crystal, symmetry, system, functional, remark, result, expt.
LiCdBi intermetallic, F-43m, -, GGA-PBEsol, -, volume 26 Å³ per atom, -
TaZr2TiO8 (tantalum zirconium titanium oxide), C2/m, -, GGA-PBEsol, doubtful, density of states within about 0.4 eV of the Fermi level 0.301 states/eV per atom; spin polarisation near the Fermi level 62.22 %, -
Mg2LaPd9 intermetallic, R-3m, -, GGA-PBEsol, -, density 9.207 g/cm³; mean distance to the nearest neighbour 2.717 Å; lattice constant a 5.240 Å; lattice constant c 26.06 Å; mean distance from the Pd site to its first shell of neighbours 2.653 Å, -
Zn2SeTe, P-4m2, +1% uniaxial strain along [110], HSE06@PBE, -, theoretical band gap 1.7 eV, "unstrained ZnSe0.5Te0.5 (alloy, F-43m): band gap = 2.3 eV"